First-principles data

Q: What does r2SCAN give for an O atom (bonded to 2 In and 1 Zn; 3.94 Å from the defect) at an O vacancy holding one H (charge -1; as H on metal; the missing O was bonded to 2 In, 1 Ga and 1 Zn; nearest metals Zn at 2.1 Å, Ga at 2.2 Å, In at 2.6 Å, Ga at 3.2 Å and In at 3.2 Å) in low-density non-crystalline InGaZnO₄ (mass density 4.75 g/cm³) (remark: not checked against measurements; a learned potential made the glass; it may ionize in a larger cell; metals trap two of the electrons, and in HSE06 such forms are almost never as stable as charge +1; includes a lasting rearrangement of the glass; without the cell's charged background, about 0.2 eV higher per unit of positive charge; with the core hole its sign may differ)?
A: The initial-state oxygen 1s core-electron binding energy minus its mean value in the film without defects is -0.30 eV and the defect-induced initial-state shift in the O 1s binding energy of the same atom is 0.08 eV.